rhombohedral Li₂Mg₄O₅ [R-3m, rhombohedral] was studied in a calculation of effective masses (r2SCAN on HSE06's structure, without spin-orbit coupling), where its average hole effective mass equals 2.76 mₑ, its conduction-band density of states effective mass equals 0.43 mₑ, its m*e along the lightest axis equals 0.43 mₑ, its largest principal value of the conduction-band effective mass tensor equals 0.44 mₑ, its vertical energy gap from the conduction band edge to the next band up equals 1.54 eV and its density of states effective mass of holes mdh equals 5.28 mₑ.

Within evGW0, tetragonal NaAlO₂ (sodium aluminum dioxide) [I-42d, tetragonal] is found to have a calculated electronic band gap of 8.0 eV.